Ru (P6₃/mmc), in tension along [2-1-13], other stresses relaxed by r2SCAN => distance between the Ru-Ru neighbours that the load stretches most (at 0% tensile strain) 2.641 Å, distance between the Ru-Ru neighbours that the load stretches most (at 1% tensile strain) 2.664 Å, distance between the Ru-Ru neighbours that the load stretches most (at 2.5% tensile strain) 2.700 Å, distance between the Ru-Ru neighbours that the load stretches most (at 5% tensile strain) 2.761 Å